Simulation summary

one-shot HSE06 on r2SCAN+rVV10 orbitals and geometries predicts that a freestanding Hf$_{0.5}$Zr$_{0.5}$O$_{2}$ membrane with (010) faces and 6 cation layers, derived from the polar oIII polymorph (Pca2_1) (polar axis c, Hf and Zr in alternate planes, at -1.5% biaxial strain, bare) (remark: not checked against measurements; the k-mesh can miss a band edge) has an electron affinity (from the bulk band edge, mean of both faces) of 2.52 eV.
PBEsol (partly with r2SCAN force constants) + T-matrix and Boltzmann transport gives As$_\text{Zn}$ in rhombohedral ZnInGaO$_{4}$ (IGZO) [R3m, #160] (ordered model, charge +3, no free-carrier scattering, 1e20 defects/cm³, averaged over directions) (remark: the same calculation in r2SCAN missed its lab check on dopants that give free carriers; the real, disordered material conducts heat much less well) a lattice thermal conductivity at 300 K (with only the defect's mass change) of 23.1 W/(m K).
HISS predicts that the (H$_\text{i}$–O$_\text{i}$) defect complex in α-quartz silicon(IV) oxide (net spin 0 μB at charge +1 and 1 μB at charge 0, in a metastable form at charge 0) (remark: a lower electronic state was found; such values missed their lab check) has a vertical emission energy if radiative (electron capture at charge +1) of 0.31 eV and a vertical photoionization energy (hole release from charge +1) of 8.66 eV.
CCSD(T)//ωB97X-D3(BJ) gives the gas-phase ion-pair formation e⁻ + c-C4H8 → C4H7⁺ (SMILES [CH]1CCC1) + H⁻ + e⁻ (parent molecule: cyclobutane) (remark: not checked against measurements) a thermochemical threshold energy at 0 K of 10.42 eV.